We ran r2SCAN on Re2GaC (P63/mmc) and found that its density is 15.12 g/cm³, its mean distance to the nearest neighbour is 2.285 Å, its lattice constant a is 2.865 Å, its lattice constant c is 14.04 Å and its mean distance from the Re site to its 3 nearest neighbours is 2.144 Å.